{"compound": "tetragonal AsCs2F5", "space_group": "I4mm", "system": "(100) facet, 9.9 Å thick layer", "method": "SevenNet-0+D3(BJ) (machine-learned potential)", "γ_surf [J/m²]": 0.3}
{"compound": "Au4In5Sn3", "space_group": "I-42m", "method": "MS-B86bl", "D(E) averaged from about 0.4 eV below to about 0.4 eV above EF [states/eV per atom]": 0.341}
{"compound": "CsMo2O8V", "system": "(10-10)-oriented film, ≈15 Å thick, Mo → W substitution at the outermost Mo sites", "method": "HISS", "CBM depth below vacuum [eV]": 3.7}
{"compound": "monoclinic IrMgO4", "space_group": "P21/c", "method": "SG4", "D(E) averaged from about 0.4 eV below to about 0.4 eV above EF [states/eV per atom]": 0.662}
{"compound": "hexagonal La10Sb3Sn3", "space_group": "P-62m", "system": "neutral missing tin atom, vs. pure elements, 32 atoms/cell", "method": "WC", "remark": "doubtful: it includes the strain energy of another functional's geometry", "formation energy [eV]": 3.3}
{"compound": "LaRhGe", "system": "(11-20) film, about 8 Å thick (on the ordered crystal's own axes), with Pb for the outermost Ge", "method": "vdW-DF2", "D(E) averaged from about 0.2 eV below to about 0.2 eV above EF [states/eV per atom]": 0.805}
{"compound": "Sn5Ge3O8", "space_group": "Pmm2", "system": "sheet, 2 layers", "method": "HSE06 hybrid DFT", "calculated band gap [eV]": 1.0}
{"compound": "Ir4CoAl5", "space_group": "P4/mmm", "system": "(110) surface, 8.4 Å film", "method": "HSE06 hybrid DFT", "net magnetization [μB/atom]": 0.1}
{"compound": "tetragonal AuCaCuGe2", "space_group": "I-4m2", "system": "(100) facet, 6.3 Å thick layer", "method": "r2SCAN meta-GGA", "calculated band gap [eV]": 0.0}
{"compound": "orthorhombic Ag7AlPd", "space_group": "Imm2", "method": "MGGAC", "D(E) averaged from about 0.4 eV below to about 0.4 eV above EF [states/eV per atom]": 0.274}
{"compound": "CrFrSe2", "system": "(11-20)-oriented film, film thickness ~8 Å, plane indexed on the ordered lattice", "method": "HSE06 hybrid DFT", "CBM depth below vacuum [eV]": 2.6}
{"compound": "TaWSi", "space_group": "Ima2", "system": "(010) surface, 9.0 Å film", "method": "vdW-DF-cx", "remark": "doubtful: it includes the strain energy of another functional's geometry", "γ_surf [J/m²]": 3.5}
{"compound": "GaGe2Bi", "system": "(110) film, about 8 Å thick, with Sn for the outermost Bi", "method": "HSEsol+SOC", "electron work function [eV]": 4.4}
{"compound": "Ca4Al6O13", "space_group": "I-43m", "system": "P substituting for O (3-fold site), 1 in 26", "method": "r2SCAN+rVV10", "total magnetization of the cell [μ_B]": 1, "maximum site-projected spin moment [μ_B]": 0.455}
{"compound": "MgRuNiGa", "space_group": "F-43m", "system": "neutral Ni-on-Ru antisite, 32-atom cell", "method": "r2SCAN meta-GGA", "D(E) averaged from about 0.4 eV below to about 0.4 eV above EF [states/eV per atom]": 0.381}
{"compound": "triclinic Ca6Ir3PdSr4", "space_group": "P1", "method": "DFT-LDA", "calculated band gap [eV]": 0.0}
{"compound": "Ag3SeF2", "space_group": "Immm", "method": "SevenNet-0 (machine-learned potential)", "remark": "doubtful: it relaxed to a cell whose proportions differ from the given one's by over 8%", "ΔEf [eV atom⁻¹]": -0.7}
{"compound": "BaMg2Ag4Zn", "space_group": "R-3m", "system": "neutral Mg-on-Ba antisite, 32-atom cell", "method": "r2SCAN+SOC", "D(E) averaged from about 0.4 eV below to about 0.4 eV above EF [states/eV per atom]": 0.380}
{"compound": "triclinic Br4Te", "space_group": "P-1", "method": "rVV10", "cell length a [angstrom]": 6.855, "b lattice parameter [angstrom]": 7.338, "unit-cell parameter c [angstrom]": 7.339}
{"compound": "orthorhombic GeRhY", "space_group": "Pnma", "system": "(110) facet, 7.2 Å thick layer", "method": "r2SCAN meta-GGA", "average nearest-neighbor distance ⟨dNN⟩ [angstrom]": 2.557, "film thickness (nucleus to nucleus) [angstrom]": 6.294, "separation of the closest pair of atoms [angstrom]": 2.342}
{"compound": "MoSeTe", "system": "P substituting for Te in a sheet, 1 in 12", "method": "HSE06 hybrid DFT", "calculated maximum gap around the Fermi energy [eV]": 0.845, "calculated gap between the highest occupied and lowest unoccupied levels [eV]": 0.709, "total magnetization of the cell [μ_B]": 1, "maximum site-projected spin moment [μ_B]": 0.212}
{"compound": "ordered chalcopyrite P2SnZn", "method": "r2SCAN meta-GGA", "cell length a [angstrom]": 5.650, "unit-cell parameter c [angstrom]": 11.33, "experiment": "a = 5.65, c = 11.3 Å (chalcopyrite, 298 K)"}
{"compound": "Au4In3Pd2", "system": "(001)-oriented film, approximately 8 Å thick, indexed in the ordered unit cell, with Sn on the outermost In sites", "method": "r2SCAN meta-GGA", "electron work function [eV]": 4.6}
{"compound": "N3ScZr2", "system": "(10-10)-oriented film, ~11 Å thick ({211} of the parent cubic lattice), outermost N replaced by P", "method": "r2SCAN meta-GGA", "electron work function [eV]": 4.2}